{"compound": "CoAg", "space_group": "P-3m1", "system": "Fe at the Co position (FeCo) (3-fold site), 25% Fe-doped", "method": "DFT-LDA", "density of states N(E) averaged over approximately E_F ± 0.4 eV [states/eV per atom]": 1.083, "spin polarization ratio near the Fermi energy [%]": -64.79, "total magnetization of the cell [μ_B]": 7.668, "largest single-site spin moment (m_max) [μ_B]": 2.557}
{"compound": "Co3Pd5", "space_group": "P4/mmm", "system": "Ir at the Co position (IrCo) (site 2 of 2), 16.7% Ir-doped", "method": "DFT-LDA", "density of states N(E) averaged over approximately E_F ± 0.4 eV [states/eV per atom]": 1.255, "spin polarization ratio near the Fermi energy [%]": -49.11, "total magnetization of the cell [μ_B]": 13.09, "largest single-site spin moment (m_max) [μ_B]": 1.956}